First-principles data

[derived from a search for surface states (r²SCAN+rVV10)] Ag2ZnGeSeS3 (Cm) (remark: may differ on a face or cut of like energy): share of the crystal's semilocal gap that the face keeps = 100 %
[derived from a search for surface states (r²SCAN)] pseudowollastonite-type strontium metasilicate: share of the crystal's semilocal gap that the face keeps = 85 %
[derived from a search for surface states (r²SCAN)] Dy2TeS2 (Immm) (remark: may differ on a face or cut of like energy; 4f levels left out): share of the crystal's semilocal gap that the face keeps = 100 %
[derived from a search for surface states (r²SCAN)] barium chlorate (Ba(ClO3)2) (#43) (remark: may differ on a face or cut of like energy): share of the crystal's semilocal gap that the face keeps = 96 %
[derived from a search for surface states (r²SCAN+rVV10)] Ho2CuGe4O12 (#2) (remark: may differ on a face or cut of like energy; 4f levels left out): share of the crystal's semilocal gap that the face keeps = 94 %
[derived from a search for surface states (r²SCAN)] CaIn2O4 (Fd-3m): share of the crystal's semilocal gap that the face keeps = 87 %
[derived from a search for surface states (r²SCAN+rVV10)] stannite CuZn2InS4 (#121) (remark: may differ on a face or cut of like energy): share of the crystal's semilocal gap that the face keeps = 87 %
[derived from a search for surface states (r²SCAN)] Mg2Ge3O8 (#166): share of the crystal's semilocal gap that the face keeps = 100 %
[derived from a search for surface states (r²SCAN+rVV10)] MgGa2SiN4 (#31) (remark: may differ on a face or cut of like energy): share of the crystal's semilocal gap that the face keeps = 79 %
[derived from a search for surface states (r²SCAN+rVV10)] InSiS3 (#148): share of the crystal's semilocal gap that the face keeps = 100 %
[derived from a search for surface states (r²SCAN+rVV10)] defect chalcopyrite CdGa2Se4 (I-4) (remark: may differ on a face or cut of like energy): share of the crystal's semilocal gap that the face keeps = 66 %
[derived from a search for surface states (r²SCAN)] Ca2Sn3O8 (#12): share of the crystal's semilocal gap that the face keeps = 98 %
[derived from a search for surface states (r²SCAN)] orthorhombic calcium metastannate (remark: may differ on a face or cut of like energy): share of the crystal's semilocal gap that the face keeps = 59 %
[derived from a search for surface states (r²SCAN+rVV10)] In2AlP3 (#119) (remark: may differ on a face or cut of like energy): share of the crystal's semilocal gap that the face keeps = 80 %
[derived from a search for surface states (r²SCAN)] CZSiS (Cu2ZnSiS4) (#31): share of the crystal's semilocal gap that the face keeps = 100 %
[derived from a search for surface states (r²SCAN+rVV10)] sulvanite Cu3NbTe4: share of the crystal's semilocal gap that the face keeps = 95 %
[derived from a search for surface states (r²SCAN)] elemental boron (B) (#58) (remark: may differ on a face or cut of like energy): share of the crystal's semilocal gap that the face keeps = 41 %
[derived from a search for surface states (r²SCAN)] wurtzite-derived Mg2SbN3 (remark: may differ on a face or cut of like energy): share of the crystal's semilocal gap that the face keeps = 99 %
[derived from a search for surface states (r²SCAN)] Ba6Ga2O8(O2) (#87): share of the crystal's semilocal gap that the face keeps = 91 %
[derived from a search for surface states (r²SCAN+rVV10)] zinc telluride (ZnTe): share of the crystal's semilocal gap that the face keeps = 100 %
[derived from a search for surface states (r²SCAN+rVV10)] CdAu2SnTe2Se2 (#5): share of the crystal's semilocal gap that the face keeps = 93 %
[derived from a search for surface states (r²SCAN)] CaTi2O5 (Pmmn) (remark: may differ on a face or cut of like energy): share of the crystal's semilocal gap that the face keeps = 89 %
[derived from a search for surface states (r²SCAN)] cadmium orthosilicate (Cd2SiO4) (#62) (remark: may differ on a face or cut of like energy): share of the crystal's semilocal gap that the face keeps = 84 %
[derived from a search for surface states (r²SCAN)] beta-ZnP2 (P21/c) (remark: may differ on a face or cut of like energy): share of the crystal's semilocal gap that the face keeps = 100 %
[derived from a search for surface states (r²SCAN)] BT2 (BaTi2O5) (#62) (remark: may differ on a face or cut of like energy): share of the crystal's semilocal gap that the face keeps = 96 %
[derived from a search for surface states (r²SCAN+rVV10)] ordered Mg0.5Hg0.5SnP2 (#82) (remark: may differ on a face or cut of like energy): share of the crystal's semilocal gap that the face keeps = 66 %
[derived from a search for surface states (r²SCAN)] chalcopyrite silver indium disulfide (remark: may differ on a face or cut of like energy): share of the crystal's semilocal gap that the face keeps = 100 %
[derived from a search for surface states (r²SCAN)] Bi2Zr4O11 (#15): share of the crystal's semilocal gap that the face keeps = 93 %
[derived from a search for surface states (r²SCAN+rVV10)] SrLuCuS3 (Cmcm) (remark: may differ on a face or cut of like energy): share of the crystal's semilocal gap that the face keeps = 100 %
[derived from a search for surface states (r²SCAN)] Ruddlesden-Popper dibarium stannate: share of the crystal's semilocal gap that the face keeps = 90 %
[derived from a search for surface states (r²SCAN)] SrPbGeO4 (P212121): share of the crystal's semilocal gap that the face keeps = 88 %
[derived from a search for surface states (r²SCAN+rVV10)] wurtz-stannite Cu2MgSiS4: share of the crystal's semilocal gap that the face keeps = 100 %